{"compound": "CsVOF3", "space_group": "P4bm", "method": "r²SCAN+rVV10", "net magnetic moment [μB per atom]": 0.00}
{"compound": "SrBiI", "space_group": "P4/nmm", "method": "r2SCAN meta-GGA", "volume [Å³ per atom]": 36.0}
{"compound": "lanthanum rhodium gallium germanide (LaRh₃GaGe)", "space_group": "P6̄m2", "method": "r2SCAN meta-GGA", "net magnetic moment [μB per atom]": 0.00}
{"compound": "cesium bismuth oxide (Cs₅BiO₅)", "space_group": "P1", "method": "HSE06 hybrid DFT", "calculated least direct gap [eV]": 2.88}
{"compound": "RbIO₃", "space_group": "R3m", "method": "r²SCAN+rVV10", "density [g/cm³]": 4.80, "cohesive energy [eV/atom]": 3.23, "experiment": "density = 4.471 g/cm³ (305 K)"}
{"compound": "MoOCl", "space_group": "P21/m", "method": "r²SCAN+rVV10", "density [g/cm³]": 5.00, "cohesive energy [eV/atom]": 4.72}
{"compound": "lithium bismuth gold selenide (LiBi₂AuSe₄)", "space_group": "C2/c", "method": "HSE06 hybrid DFT", "calculated band gap [eV]": 1.54}
{"compound": "scandium cobalt germanide (ScCoGe)", "space_group": "Pnma", "method": "r2SCAN meta-GGA", "bulk modulus [GPa]": 137}